Within r2SCAN+U, triclinic Mn3Cr2VP6O24 (P1) is found to have a 3d-projected electron count per Mn site in the occupied bands of 5.0, a Mn 3d-band center vs. VBM (occupied states) of -3.67 eV, a 3d-projected electron count per Cr site in the occupied bands of 4.0, a Cr 3d-band center vs. VBM (occupied states) of -4.02 eV, a 3d-projected electron count per V site in the occupied bands of 2.9 and a V 3d-band center vs. VBM (occupied states) of -4.34 eV.
Within r2SCAN+U, rhombohedral francium radium cobalt fluoride FrRa2Co2F9 (R3m) is found to have a Co–F nearest-neighbor distance of 1.99 Å, a Ra–F nearest-neighbor distance of 2.80 Å and a Fr–F nearest-neighbor distance of 3.02 Å.
Within r2SCAN+rVV10, Rb2CoVS4 (Fddd) is found to have a hole effective mass along the a axis of 1.2 m0 and a mh* (∥ c) of 17 m0.
Within r²SCAN, tetragonal AlGaNi2Fe2Ti2 (P-4m2) is found to have a volume-specific absorption cross-section σ_abs/V of a small sphere in H₂O (400–700 nm) of 10 μm²/μm³ and a volume-specific absorption cross-section σ_abs/V of a small sphere in H₂O (700–1350 nm) of 5.3 μm²/μm³.
Within r²SCAN, orthorhombic YSn2 intermetallic (Cmmm) is found to have an yttrium electric field gradient (Vzz) of 1.76 ×10²¹ V/m² and an EFG asymmetry parameter η at the Y site of 0.53.
naquite (iron monosilicide) was studied in r²SCAN, where its theoretical Eg equals 0.0 eV. Experiment gives it a band gap of 0.05 eV (B20 (ε)).
Within r²SCAN, orthorhombic cerium actinium copper sulfide CeAc2CuS5 (Cmc2_1) is found to have a Fermi-level DOS including spin-orbit effects of 0.19 per eV per atom.
Within r2SCAN+rVV10, monoclinic scandium zirconium antimonide Sc5ZrSb6 (C2/m) is found to have a Bader partial charge averaged over Sc sites of 1.57 e, a Bader partial charge averaged over Zr sites of 1.59 e and a Bader partial charge averaged over Sb sites of -1.57 e.
Within r²SCAN, Ru4Zn3 (I4/mmm) is found to have a R(450 nm) of 66 %, a R(550 nm) of 63 %, a R(633 nm) of 61 % and a R(650 nm) of 61 %.
cubic potassium iridium chloride KIrCl6 (F-43m) was studied in r2SCAN+rVV10, where its unscreened Drude plasma energy equals 1.42 eV, its energy of the lowest plasmon mode equals 0.67 eV, its transparency bandwidth above the plasmon resonance equals 0.00 eV, its fraction of incident sunlight absorbed by an opaque specimen equals 86 %, its fraction of daylight transmitted by a 10-nm-thick film equals 95 % and its mean imaginary part of the interband dielectric function from 800 to 2500 nm equals 2.7.
Within r2SCAN+rVV10, monoclinic C4H12CoN2O6S2 (P2_1/c) is found to have a 2p-projected electron count per N site in the occupied bands of 3.9, a N 2p-band center vs. VBM (occupied states) of -5.85 eV, a 1s-projected electron count per H site in the occupied bands of 0.6, a H 1s-band center vs. VBM (occupied states) of -6.22 eV, a 3d-projected electron count per Co site in the occupied bands of 7.2 and a Co 3d-band center vs. VBM (occupied states) of -1.79 eV.
Within r2SCAN+rVV10 shifted to the HSE06 gap, hexagonal Ca3As2P (P-62m) is found to have a refractive index n (λ → ∞) of 2.93, a high-frequency dielectric constant ε∞ of 8.57, a refractive index at 589 nm of 3.69, a birefringence Δn at long wavelengths of 1.006, a birefringence (λ = 589 nm) of 2.076 and a direct optical absorption onset E_onset at 1 μm⁻¹ of 1.85 eV.
Within r²SCAN, tetragonal Nb2CuLaO7Br (P4/mmm) is found to have a volume per atom of 15 Å³ per atom.
Within r²SCAN, orthorhombic RhPd2Pt5 intermetallic (Fmmm) is found to have a total magnetic moment per atom of 0.5 μ_B/atom.
rhombohedral protactinium molybdenum sulfide PaMo6S8 (R-3) was studied in r²SCAN, where its Mo–S nearest-neighbor distance equals 2.41 Å and its Pa–S nearest-neighbor distance equals 2.73 Å.
Within r2SCAN+rVV10, MnMoS4 (Cmm2) is found to have an in-plane electron mass of 0.98 m0, an n-type DOS effective mass of 1.6 m0, an effective conduction band density of states (300 K) of 5.3e+19 cm^-3, a spacing of the two lowest conduction bands in the spin channel of the CBM of 0.09 eV, a mh of 1.2 m0 and an in-plane mh* of 1.4 m0.